At the Boltzmann equation in r²SCAN+rVV10 level, Cs2Te3 (Cmc21) (temperature: 300) shows a mean width of the phonons, as a share of their frequency, at 300 K by the Boltzmann equation in r2SCAN of 3.86 %.
At the Boltzmann equation in r²SCAN+rVV10 level, Ru2NbIn (Fm-3m) (temperature: 300) shows a mean width of the phonons, as a share of their frequency, at 300 K by the Boltzmann equation in r2SCAN of 0.32 % and a share of the lattice thermal conductivity that is tunnelling between modes at 300 K by the Boltzmann equation in r2SCAN of 0.99 %.
At the Boltzmann equation in r²SCAN level, orthorhombic Tl3VSe4 (Pnma) (temperature: 300) shows a mean width of the phonons, as a share of their frequency, at 300 K by the Boltzmann equation in r2SCAN of 14.10 %.
According to Boltzmann equation in r²SCAN, monoclinic ZrWRe2N6 (C2) (temperature: 300) has a mean width of the phonons, as a share of their frequency, at 300 K by the Boltzmann equation in r2SCAN of 0.26 % and a share of the lattice thermal conductivity that is tunnelling between modes at 300 K by the Boltzmann equation in r2SCAN of 0.17 %.
At the Boltzmann equation in r²SCAN level, Cs2VSe3 (Cmcm) (temperature: 300) shows a mean width of the phonons, as a share of their frequency, at 300 K by the Boltzmann equation in r2SCAN of 4.30 % and a share of the lattice thermal conductivity that is tunnelling between modes at 300 K by the Boltzmann equation in r2SCAN of 14.00 %.
According to Boltzmann equation in r²SCAN+rVV10, tetragonal TlCuS (P4/nmm) (temperature: 300) has a mean width of the phonons, as a share of their frequency, at 300 K by the Boltzmann equation in r2SCAN of 20.40 %.
At the Boltzmann equation in r²SCAN level, cubic Ag3Sn2Ge3P6 (I-43m) (temperature: 300) shows a mean width of the phonons, as a share of their frequency, at 300 K by the Boltzmann equation in r2SCAN of 2.59 %.
At the Boltzmann equation in r²SCAN level, tetragonal ZnAu2SiTe4 (I-4) (temperature: 300) shows a mean width of the phonons, as a share of their frequency, at 300 K by the Boltzmann equation in r2SCAN of 11.17 %.
According to Boltzmann equation in r²SCAN+rVV10, orthorhombic Pb15TiO17 (Pmm2) has a mean width of the phonons, as a share of their frequency, at 300 K by the Boltzmann equation in r2SCAN of 3.18 % and a mean lattice thermal conductivity in r2SCAN with dispersion forces at 300 K of 3.68 W/(m K).
At the Boltzmann equation in r²SCAN level, Gd2O2Te (I4/mmm) (temperature: 300) shows a mean width of the phonons, as a share of their frequency, at 300 K by the Boltzmann equation in r2SCAN of 2.13 % and a share of the lattice thermal conductivity that is tunnelling between modes at 300 K by the Boltzmann equation in r2SCAN of 2.92 %.
According to Boltzmann equation in r²SCAN, monoclinic Li6C3Br2 (P2_1/c) (temperature: 300) has a mean width of the phonons, as a share of their frequency, at 300 K by the Boltzmann equation in r2SCAN of 9.07 %.
According to Boltzmann equation in r²SCAN+rVV10, tetragonal CuBeAuSnTe4 (I-4) (temperature: 300) has a mean width of the phonons, as a share of their frequency, at 300 K by the Boltzmann equation in r2SCAN of 3.41 % and a share of the lattice thermal conductivity that is tunnelling between modes at 300 K by the Boltzmann equation in r2SCAN of 4.48 %.
At the Boltzmann equation in r²SCAN+rVV10 level, monoclinic KTlIn2TeSe3 (C2/c) shows a mean width of the phonons, as a share of their frequency, at 300 K by the Boltzmann equation in r2SCAN of 29.90 %.
According to Boltzmann equation in r²SCAN, cubic Au3Ge2Si3P6 (I-43m) (temperature: 300) has a mean width of the phonons, as a share of their frequency, at 300 K by the Boltzmann equation in r2SCAN of 10.45 %.
According to Boltzmann equation in r²SCAN, monoclinic Cs2WO2F4 (Cm) (temperature: 300) has a mean width of the phonons, as a share of their frequency, at 300 K by the Boltzmann equation in r2SCAN of 9.20 %.
According to Boltzmann equation in r²SCAN+rVV10, triclinic CsAg3Hg2SnAs4Te2Se10 (P1) has a mean width of the phonons, as a share of their frequency, at 300 K by the Boltzmann equation in r2SCAN of 8.20 %.
At the Boltzmann equation in r²SCAN level, cubic LaPtSb (F-43m) (temperature: 300) shows a mean width of the phonons, as a share of their frequency, at 300 K by the Boltzmann equation in r2SCAN of 12.47 %.
At the Boltzmann equation in r²SCAN+rVV10 level, CuCdGe3As5 (P1) (temperature: 300) shows a mean width of the phonons, as a share of their frequency, at 300 K by the Boltzmann equation in r2SCAN of 1.07 % and a share of the lattice thermal conductivity that is tunnelling between modes at 300 K by the Boltzmann equation in r2SCAN of 1.36 %.
According to Boltzmann equation in r²SCAN, Ge(BO3)Cl (P213) (temperature: 300) has a mean width of the phonons, as a share of their frequency, at 300 K by the Boltzmann equation in r2SCAN of 17.87 %.
At the Boltzmann equation in r²SCAN level, BeV4Se8 (F-43m) (temperature: 300) shows a mean width of the phonons, as a share of their frequency, at 300 K by the Boltzmann equation in r2SCAN of 0.91 % and a share of the lattice thermal conductivity that is tunnelling between modes at 300 K by the Boltzmann equation in r2SCAN of 1.32 %.
At the Boltzmann equation in r²SCAN level, monoclinic SrTeO3 (strontium tellurite) (C2/m) (temperature: 300, grain: 20) shows a mean width of the phonons, as a share of their frequency, at 300 K by the Boltzmann equation in r2SCAN of 4.11 % and a share of the lattice thermal conductivity that is tunnelling between modes at 300 K by the Boltzmann equation in r2SCAN of 37.63 %.
At the Boltzmann equation in r²SCAN level, tetragonal Cs2PbGe (I-4c2) (temperature: 300) shows a mean width of the phonons, as a share of their frequency, at 300 K by the Boltzmann equation in r2SCAN of 9.60 %.
According to Boltzmann equation in r²SCAN, orthorhombic CsNaCaI3Br (Cmc2_1) has a mean width of the phonons, as a share of their frequency, at 300 K by the Boltzmann equation in r2SCAN of 14.00 %.
At the Boltzmann equation in r²SCAN level, monoclinic Li2NiSnO4 (P2/m) (temperature: 300, grain: 20) shows a mean width of the phonons, as a share of their frequency, at 300 K by the Boltzmann equation in r2SCAN of 9.73 %.